Calculated properties

Formula, Space group, Case, Method, Remark, Result, experiment
CrNi5, "P-62m, no. 189", -, MACE-MPA-0 (machine-learned potential), -, volume 11 Å^3/atom, -
HfNb2Mo3, "Cmmm, no. 65", -, r2SCAN, -, average DOS within approximately ±0.2 eV of the Fermi level 0.870 states/eV per atom; direction-averaged ω_p 7.112 eV; orientation-averaged ρλ product 6.614 10⁻¹⁶ Ω m², -
MgPt6Al, "P4/mmm, no. 123", -, PBEsol, without LO-TO splitting, ω_max(Γ) 298 cm⁻¹, -
WMoIrCo, "Pmmm, no. 47", "(001) biaxial strain, ε = -1.2%", PET-OMat-S (machine-learned potential), -, lowest zone-center optical phonon frequency (negative if imaginary) 108.1 cm⁻¹, -
Tl2WO4, "I-42m, no. 121", -, HSE06, -, formation energy -1.6 eV per atom, Tl2WO4 (phase not stated): formation enthalpy -1159 kJ/mol (298 K)
Na2BeGeSe2S2, "C2, no. 5", -, HSE06, -, theoretical electronic band gap 3.5 eV, -
Fe4Co5, "I4/mmm, no. 139", -, PBEsol, -, elastic stiffness constant C13 183.2 GPa; elastic stiffness constant C33 241.2 GPa; elastic stiffness constant C44 149.9 GPa; maximum atom-resolved spin moment 2.537 μB; isotropic Poisson ratio (VRH) 0.325; polycrystalline longitudinal sound velocity 5.998 km s⁻¹, -
Au3Ag2In, "P-6m2, no. 187", -, PET-OMAD-S (machine-learned potential), without LO-TO splitting, ω_max(Γ) 158 cm⁻¹, -
HfZrMoNi, "P4mm, no. 99", -, PBEsol, -, volume 17 Å^3/atom, -
Zn2PBr, "I-42d, no. 122", "-1.5% strain along [001], no Poisson relaxation", r2SCAN, -, lowest zone-center optical phonon frequency (negative if imaginary) 44.46 cm⁻¹; ε_∞ (isotropic average) 5.850; long-wavelength index of refraction (isotropic average) 2.419; Δn (n_e − n_o) 0.027, -
RuNiCuAl2, "I4mm, no. 107", -1.2% axial strain in the [110] direction, LAK, -, average DOS within approximately ±0.2 eV of the Fermi level 0.414 states/eV per atom, -
YScO3, "P2_1/m, no. 11", constrained to the LaScO3 lattice, PBEsol, -, theoretical electronic band gap 3.5 eV, "YScO3 (phase not stated): band gap 5.8 eV (film, co-sputtered on Ge)"
Sr4NiPtCu2P4, "Imm2, no. 44", "(001) biaxial strain, ε = +2%", MACE-MPA-0 (machine-learned potential), -, lowest zone-center optical phonon frequency (negative if imaginary) 62.68 cm⁻¹, -
SrMnCuP2, "I-4m2, no. 119", -, PET-OMat-S (machine-learned potential), not the ground state, bulk modulus K 61 GPa, -
LaBi4AgS8, "R3m, no. 160", constrained to the LaIn4AgS8 lattice, LC-ωPBE, -, theoretical smallest valence-to-conduction band gap at the same k-point 6.124 eV, -
Hf2SiN, "P6_3/mmc, no. 194", -, MACE-MPA-0 (machine-learned potential), -, volume 15 Å^3/atom, -